Calculated properties

1. Cs2TlIn3I6 (cesium thallium indium iodide) [C2/m, No. 12]: r²SCAN+rVV10 number of 5p electrons per cesium atom in filled states 6.0, VBM-referenced center of mass of the occupied Cs 5p partial DOS -8.03 eV, number of 6s electrons per thallium atom in filled states 2.0, VBM-referenced center of mass of the occupied Tl 6s partial DOS -4.44 eV, number of 6p electrons per thallium atom in filled states 0.9, number of 5s electrons per indium atom in filled states 1.9
2. BaPt2GeSi [P4/nmm]: r2SCAN number of 4p electrons per germanium atom in filled states 2.9, occupied Ge 4p band centre relative to E_F -3.24 eV, number of 3p electrons per silicon atom in filled states 3.0, occupied Si 3p band centre relative to E_F -3.81 eV
3. Mn5Pd4Au intermetallic [P4/mmm, No. 123]: r2SCAN number of 3d electrons per manganese atom in filled states 5.4, occupied Mn 3d band centre relative to E_F -3.83 eV, number of 4d electrons per palladium atom in filled states 9.4, occupied Pd 4d band centre relative to E_F -3.77 eV, number of 5d electrons per gold atom in filled states 9.7, occupied Au 5d band centre relative to E_F -5.27 eV
4. Nb3V4W2 intermetallic [P-3m1, No. 164]: r2SCAN number of 4d electrons per niobium atom in filled states 4.4, occupied Nb 4d band centre relative to E_F -1.92 eV, number of 3d electrons per vanadium atom in filled states 3.9, occupied V 3d band centre relative to E_F -1.39 eV, number of 5d electrons per tungsten atom in filled states 5.0, occupied W 5d band centre relative to E_F -2.03 eV
5. Na2MgRhO4 (sodium magnesium rhodium oxide) [P2/m, No. 10]: r2SCAN number of 4d electrons per rhodium atom in filled states 7.0, occupied Rh 4d band centre relative to E_F -3.29 eV, number of 2p electrons per oxygen atom in filled states 5.1, occupied O 2p band centre relative to E_F -3.32 eV
6. Fr2Sr2BiSb [P4mm]: r²SCAN+rVV10 number of 6s electrons per bismuth atom in filled states 1.8, VBM-referenced center of mass of the occupied Bi 6s partial DOS -9.19 eV, number of 6p electrons per bismuth atom in filled states 4.8, VBM-referenced center of mass of the occupied Bi 6p partial DOS -0.47 eV, number of 5s electrons per antimony atom in filled states 1.8, VBM-referenced center of mass of the occupied Sb 5s partial DOS -7.41 eV
7. TiV2Co intermetallic [Immm, No. 71]: r2SCAN number of 3d electrons per titanium atom in filled states 2.9, occupied Ti 3d band centre relative to E_F -2.06 eV, number of 3d electrons per vanadium atom in filled states 4.0, occupied V 3d band centre relative to E_F -1.64 eV, number of 3d electrons per cobalt atom in filled states 7.8, occupied Co 3d band centre relative to E_F -2.61 eV
8. ScRhGe (scandium rhodium germanide) [Pnma, No. 62]: r2SCAN number of 3d electrons per scandium atom in filled states 1.8, occupied Sc 3d band centre relative to E_F -2.14 eV, number of 4d electrons per rhodium atom in filled states 8.4, occupied Rh 4d band centre relative to E_F -2.92 eV, number of 4s electrons per germanium atom in filled states 1.4, occupied Ge 4s band centre relative to E_F -9.38 eV